Computed values

compound & symmetry & system & functional & remark & result \\
\hline
AgAu & P4/nmm & 2 + 2 superlattice & DFT (LDA) & - & density of states within about 0.4 eV of the Fermi level 0.266 states/eV per atom \\
monoclinic ordered NbAl0.5Ga0.5 & P2/c, No. 13 & m/n superlattice, m = 2, n = 2 & PET-OMat-S (machine-learned potential) & - & bulk modulus 142 GPa \\
Cu2Al3 & P-3m1 & - & DFT-PBEsol & - & volume 14.5 Å³/atom \\
tetragonal Ir-Co-Ni compound IrCo2Ni2 & P4/n, No. 85 & m/n superlattice, m = 2, n = 2 & SevenNet-l3i5 (machine-learned potential) & - & shear modulus (Hill average) 98.70 GPa; Young's modulus (Hill average) 262.5 GPa; Poisson's ratio (Hill average) 0.330; longitudinal speed of sound in a polycrystal 5.588 km/s; transverse speed of sound in a polycrystal 2.817 km/s; elastic Debye temperature 417.6 K \\
tetragonal magnesium silver phosphide MgAgP & P4/nmm, No. 129 & - & r2SCAN0 & - & calculated band gap 1.19 eV \\
tetragonal barium platinum tin germanide BaPtSnGe2 & I4mm, No. 107 & - & DFT-HSE06 & - & calculated band gap 0.00 eV \\
orthorhombic cesium gold mercury selenide CsAuHgSe2 & Cmme, No. 67 & - & vdW-DF3-opt2 & doubtful: it includes the strain energy of another functional's geometry & formation energy -0.52 eV/atom \\
NaCuMnTeSe & P3m1 & 3 + 3 superlattice & DFT-PBEsol & - & volume 22.3 Å³/atom \\
triclinic Zr2HfGeO8 & P-1, No. 2 & m/n superlattice, m = 2, n = 2 & DFT-r2SCAN & - & volume 11.0 Å³/atom \\
tetragonal Zr-V-Mn compound ZrV2Mn & P4/mmm, No. 123 & - & MACE-MPA-0 (machine-learned potential) & - & elastic constant C44 41.66 GPa; highest zone-centre vibration of the computed cell 232.6 cm⁻¹; Poisson's ratio (Hill average) 0.379; longitudinal speed of sound in a polycrystal 5.673 km/s; transverse speed of sound in a polycrystal 2.509 km/s; elastic Debye temperature 342.1 K \\
tetragonal ordered Cr2Al0.5Ga0.5 & P4/nmm, No. 129 & m/n superlattice, m = 2, n = 2 & rSCAN & doubtful: it includes the strain energy of another functional's geometry & formation energy 0.06 eV/atom \\
SrCuAlN & P4/nmm & - & DFT-PBEsol & - & volume 16.9 Å³/atom \\